Within GGA-PBE, Pb3C2Ge [P3m1] (-0.75% biaxial strain in the (0001) plane) is found to have a lattice constant a of 3.956 Å, a unit-cell parameter c of 10.38 Å, a mass density of 8.482 g/cm3, an average nearest-neighbor distance of 2.398 Å, a shortest C–neighbor distance in the first coordination shell of 2.297 Å and a maximum distance from C to its first-shell neighbors of 2.398 Å.

tetragonal RbCuMnS2 [No. 119] (-4.5% biaxial strain in the (001) plane) was studied in GGA-PBE, where its lattice constant a equals 3.820 Å, its unit-cell parameter c equals 14.30 Å, its mass density equals 4.267 g/cm3, its average nearest-neighbor distance equals 2.608 Å, its shortest S–neighbor distance in the first coordination shell equals 2.402 Å and its maximum distance from S to its first-shell neighbors equals 2.402 Å.

Within GGA-PBEsol, trigonal GaB2N2P [No. 156] is found to have a lattice constant a of 3.005 Å, a unit-cell parameter c of 7.423 Å, a mass density of 4.300 g/cm3 and an average nearest-neighbor distance of 1.749 Å.

orthorhombic GaAl2As3 [No. 63] (at 4 GPa) was studied in GGA-PBE, where its lattice constant a equals 4.162 Å, its lattice parameter b equals 22.50 Å, its unit-cell parameter c equals 5.540 Å, its mass density equals 4.462 g/cm3, its average nearest-neighbor distance equals 2.447 Å and its shortest Ga–neighbor distance in the first coordination shell equals 2.460 Å.

Y4Bi2NbSbO14 [C2/m] was studied in GGA-PBE, where its lattice constant a equals 13.25 Å, its lattice parameter b equals 7.493 Å, its unit-cell parameter c equals 7.668 Å, its mass density equals 6.478 g/cm3, its average nearest-neighbor distance equals 2.124 Å and its interaxial angle β in the conventional cell equals 125.3 degrees.

tetragonal Sr2HfMnO6 [No. 123] (started as P4/mmm) was studied in GGA-PBEsol (remark: not the ground state), where its lattice constant a equals 4.005 Å, its unit-cell parameter c equals 7.821 Å, its mass density equals 6.682 g/cm3, its average nearest-neighbor distance equals 2.093 Å and its minimum nearest-neighbour distance for Mn equals 1.837 Å.

Within GGA-PBEsol, monoclinic MgCdZnO3 [No. 8] (+1% uniaxial strain along [001]) is found to have a lattice constant a of 11.08 Å, a lattice parameter b of 3.309 Å, a unit-cell parameter c of 4.769 Å, a mass density of 5.258 g/cm3, an average nearest-neighbor distance of 2.006 Å and a shortest O–neighbor distance in the first coordination shell of 1.964 Å.

In the lab, FeNi2 (awaruite, Pm-3m) shows a density of 8.1 g/cm³ (natural mineral, specific gravity, minor Co, S and SiO2). orthorhombic FeNi2 [No. 69] was studied in GGA-PBE, where its lattice constant a equals 3.556 Å, its lattice parameter b equals 3.558 Å, its unit-cell parameter c equals 10.59 Å, its mass density equals 8.592 g/cm3 and its average nearest-neighbor distance equals 2.503 Å.

MnFeNiO4 [Imma] (at 7.5 GPa) was studied in GGA-PBEsol, where its lattice constant a equals 5.743 Å, its lattice parameter b equals 5.760 Å, its unit-cell parameter c equals 8.040 Å, its mass density equals 5.831 g/cm3, its average nearest-neighbor distance equals 1.887 Å and its shortest Fe–neighbor distance in the first coordination shell equals 1.856 Å.

orthorhombic Sr2BiTaO6 [No. 25] was studied in GGA-PBEsol, where its lattice constant a equals 3.964 Å, its lattice parameter b equals 7.806 Å, its unit-cell parameter c equals 5.378 Å, its mass density equals 6.597 g/cm3, its average nearest-neighbor distance equals 2.084 Å and its shortest O–neighbor distance in the first coordination shell equals 1.850 Å.

Within GGA-PBE, rhombohedral Li8HfO6 [No. 148] (-1% biaxial strain in the (0001) plane) is found to have a lattice constant a of 5.437 Å, a unit-cell parameter c of 15.58 Å, a mass density of 4.122 g/cm3, an average nearest-neighbor distance of 1.929 Å, a shortest O–neighbor distance in the first coordination shell of 1.879 Å and a maximum distance from O to its first-shell neighbors of 2.136 Å.

ZrNb2N3 [P-3m1] (at 6 GPa) was studied in GGA-PBEsol, where its lattice constant a equals 3.118 Å, its unit-cell parameter c equals 7.615 Å, its mass density equals 8.265 g/cm3, its average nearest-neighbor distance equals 2.194 Å, its shortest Nb–neighbor distance in the first coordination shell equals 2.185 Å and its maximum distance from Nb to its first-shell neighbors equals 2.186 Å.

orthorhombic Ti2CoAl3 [No. 25] was studied in GGA-PBEsol, where its lattice constant a equals 3.838 Å, its lattice parameter b equals 3.919 Å, its unit-cell parameter c equals 11.51 Å, its mass density equals 4.518 g/cm3 and its average nearest-neighbor distance equals 2.626 Å.

trigonal Rb2InMnF6 [No. 164] was studied in PBE+U, where its lattice constant a equals 6.323 Å and its unit-cell parameter c equals 6.000 Å.

tetragonal PbCaSn2O6 [No. 123] (at 8 GPa) was studied in GGA-PBEsol, where its lattice constant a equals 3.986 Å, its unit-cell parameter c equals 7.974 Å, its mass density equals 7.613 g/cm3, its average nearest-neighbor distance equals 2.150 Å and its ⟨dNN⟩ (Sn site, 6-fold coordination) equals 1.994 Å.

Measurements on CdSe (hexagonal, P63mc) at ambient pressure find a density of 5.67 g/cm³. Measurements on CdSe (wurtzite, P63mc) at ambient pressure find a = 4.3, c = 7.01 Å (300 K). wurtzite CdSe [P63mc] (at 2 GPa) was studied in LDA, where its lattice constant a equals 4.207 Å, its unit-cell parameter c equals 6.882 Å, its mass density equals 6.026 g/cm3, its average nearest-neighbor distance equals 2.577 Å, its shortest Se–neighbor distance in the first coordination shell equals 2.577 Å and its maximum distance from Se to its first-shell neighbors equals 2.581 Å.